1. trigonal SnTe2 (P-3m1): r2SCAN+rVV10 stiffness coefficient c11 73.8 GPa, stiffness coefficient c12 28.0 GPa, stiffness coefficient c13 19.5 GPa, stiffness coefficient c33 17.1 GPa, stiffness coefficient c44 6.9 GPa, stiffness coefficient c14 -3.0 GPa